DFT results

* tetragonal ordered Hf0.5Ti0.5SiO4 in I-4m2, neutral titanium antisite on the silicon site (site 1 of 2), 36-atom supercell, referenced to the pure elements: vdW-DF-cx (remark: doubtful: it includes the strain energy of another functional's geometry) E_form -0.52 eV
* rutile SnO2 in P42/mnm, neutral O vacancy, 24-atom cell, O-rich: MACE-MPA-0 (machine-learned potential) E_form 4.35 eV
* tetragonal AlNbCo6 in P4/mmm, neutral aluminum antisite on the niobium site, 32-atom supercell, referenced to the pure elements: DFT (LDA) E_form 0.39 eV
* hexagonal NbWTe4 in P-6m2, neutral lithium interstitial, 24-atom supercell, referenced to the pure elements: PET-MAD-S 1.6 (machine-learned potential) (remark: doubtful: it includes the strain energy of another functional's geometry) E_form -0.99 eV
* monoclinic MgCdZn4O6 in Cm, neutral magnesium antisite on the zinc site (site 3 of 4), 24-atom supercell, referenced to the pure elements: SevenNet-l3i5 (machine-learned potential) E_form -2.39 eV
* monoclinic Ga2Al4PAs5 in Cm, neutral aluminum vacancy (site 4 of 4), 36-atom supercell, referenced to the pure elements: DFT (r2SCAN) (remark: doubtful: it includes the strain energy of another functional's geometry) E_form 4.56 eV
* Ge3Si3N8 in P-6, neutral N vacancy (next to 3 Si), 28-atom cell, from the pure elements: r2SCAN+rVV10 (remark: doubtful: it includes the strain energy of another functional's geometry) E_form 6.30 eV
* Ba2PCl in R-3m, neutral P-on-Cl antisite, 28-atom cell, from the pure elements: DFT (PBEsol) (remark: doubtful: it includes the strain energy of another functional's geometry) E_form 4.24 eV
* InAlN2 in I-42d, neutral N vacancy, 32-atom cell, from the pure elements: r2SCAN+D4 (remark: doubtful: it includes the strain energy of another functional's geometry) E_form 3.75 eV
* rhombohedral ordered ZnSe0.5Te0.5 in R3m, neutral zinc vacancy (next to 3 Se and 1 Te), 28-atom supercell, referenced to the pure elements: DFT (PBEsol) E_form 2.36 eV
* orthorhombic ordered Mg0.75Zn0.25O in Cmmm, neutral zinc vacancy, -1% biaxial strain in the (001) plane (cubic {110}), 32-atom supercell, referenced to the pure elements: DFT (PBEsol) E_form 5.22 eV
* HfSn2S4Se2, neutral selenium vacancy (next to 3 Sn) in a sheet, 27-atom supercell, referenced to the pure elements: vdW-DF-cx (remark: doubtful: it includes the strain energy of another functional's geometry) E_form 0.92 eV
* SnPtS2Se2 in P3m1, neutral Pt vacancy, 24-atom cell, from the pure elements: PBE+D3(BJ) E_form 3.32 eV
* hexagonal Ti5Ga4 in P6_3/mcm, neutral titanium vacancy (11-fold site), gallium-rich, 36 atoms/cell: DFT (r2SCAN) E_form 0.62 eV
* trigonal ordered Sc0.5In0.25Al0.25N in P3m1, neutral nitrogen vacancy (next to 1 Al and 3 Sc), 32-atom supercell, referenced to the pure elements: PET-OMat-S (machine-learned potential) E_form 3.41 eV
* monoclinic GeSi2N4 in P2_1/m, neutral nitrogen self-interstitial, 28-atom supercell, referenced to the pure elements: DFT (PBE) (remark: doubtful: it includes the strain energy of another functional's geometry) E_form 5.05 eV